PBEsol Born charges gives the cell's unreacted O-H bonds (2, held in place) around the step O-H* + (O)2HfCl2* → (O)3HfCl* + HCl (earlier: HfCl4 binds at O-H and loses Cl as HCl, then the grafted group loses Cl as HCl to another O-H) on amorphous SiO2 with 4.1 OH per nm² (1.5 nm² cell) (remark: not checked against measurements; one small patch, and a learned potential made the glass; the product may have lower forms; rough, from few k-points) a summed IR stretch intensity (after the step, E ⊥ surface) of 16 km/mol.
LAK on r²SCAN geometries gives an O atom (bonded to 1 In, 1 Ga and 2 Zn; 2.49 Å from the defect) at an O vacancy holding one H (charge +1; as H on metal; the missing O was bonded to 2 In and 2 Ga; nearest metals Ga at 1.8 Å, In at 2.1 Å, Ga at 2.3 Å, In at 2.5 Å and In at 3.6 Å) in a-InGaZnO4 model prepared by cooling at 270 K/ps (remark: such values missed their lab check; a learned potential made the glass) a ¹⁷O NMR quadrupolar coupling parameter C_Q of 4.31 MHz.
r²SCAN gives a cobalt-vacancy complex in hcp ruthenium (P6_3/mmc) (lowest-energy structure on the migration pathway) a local magnetic moment on the solute atom of 1.7 μB and a ΔM_tot (defective minus pristine cell) of 1.8 μB.
r²SCAN gives interstitial As in HfO2 (Pca21) (in the lowest form on its migration path) (remark: a rival form or path lies close; not checked against measurements) a relaxation volume in charge state -1 with the Fermi level at the valence band maximum of 22.5 Å^3 and a relaxation volume in charge state -1 with the Fermi level at the conduction band minimum of 20.8 Å^3.
LAK on r²SCAN geometries gives an O atom (bonded to 4 In; 2.88 Å from the defect) at an O vacancy (charge 0; the missing O was bonded to 2 In and 1 Zn; nearest metals In at 1.7 Å, In at 1.9 Å, Zn at 2.1 Å, In at 3.4 Å and In at 3.5 Å) in a-In–Ga–Zn–O with cation ratio In:Ga:Zn = 10:1:1 (remark: such values missed their lab check; a learned potential made the glass; it may ionize in a larger cell) a ¹⁷O NMR quadrupolar coupling parameter C_Q of -0.92 MHz.